Calculated properties

(11-20) FeNi surface (R-3m), 6.3 Å thick by EAM (force field) -> surface energy 1.86 J m⁻²
(110) LiRuIn2 surface (Fm-3m), 11.4 Å thick by PBEsol -> workfunction 4.26 eV
GeBrI (P3m1), neutral Br vacancy, 27-atom cell by HSE06 -> calculated max. energy gap near E_F 1.142 eV, calculated gap between the highest occupied and lowest unoccupied levels 0.482 eV, net spin magnetization integrated over the cell 1 μB, maximum atom-resolved spin moment 0.114 μB
Sc2TaNbO8 (Cm) by LDA (remark: doubtful) -> direction-averaged hole mass m_h (harmonic mean) 1.495 m_e
Be3ZnS2Se2 (R3m) by PBEsol -> formation energy per atom -0.85 eV/atom
(010) IrPtGe2 surface (Pmc2_1), 18.8 Å thick by PBEsol -> D(E) averaged from about 0.2 eV below to about 0.2 eV above E_F 0.200 states/eV per atom
(11-20) AlBNSb surface (R3m), 8.5 Å thick by PBEsol -> workfunction 4.30 eV
SiGeO4 (Cmmm) by MACE-MPA-0 (machine-learned potential) -> mean atomic volume 8.9 Å^3/atom
RuCoSi2 (P2_1) by PBE -> total magnetic moment per atom 0.24 μB/atom
RuCuAl2 (Cmmm) by PBEsol -> D(E) averaged from about 0.4 eV below to about 0.4 eV above E_F 0.309 states/eV per atom
(10-10) wurtzite cadmium(II) sulfide surface, 14.5 Å thick by PBE -> calculated min. direct gap 1.357 eV; vs experiment: bulk CdS (hexagonal, P63mc): band gap = 2.42 eV
(11-20) MgSnAs2 surface (R3m), 4.3 Å thick by PBEsol -> valence band maximum below the vacuum level 5.42 eV
(0001) α-quartz silicon dioxide surface (P3_221), 7.3 Å thick by HSE06 -> valence band maximum below the vacuum level 9.69 eV; vs experiment: SiO2 (amorphous): ionisation energy = 9.4 eV
K6Si2O7 (P2_1/c), neutral potassium monovacancy (site 2 of 3), 30-atom supercell, elemental reference states by LDA (remark: doubtful: it includes the strain energy of another functional's geometry) -> formation energy 3.70 eV
TaMoSe2Te2 (P-6m2), P substituting for Se, 25% P by r2SCAN (remark: doubtful: the cells may differ in a second way, such as a distortion that only some of them made, so their differences needn't come from the stated change) -> D(E) averaged from about 0.4 eV below to about 0.4 eV above E_F 0.477 states/eV per atom
Mo4Se5S3 (Cm), 2D sheet, thickness of 2 layers by r2SCAN+D3(BJ) (remark: doubtful) -> valence band maximum below the vacuum level 5.25 eV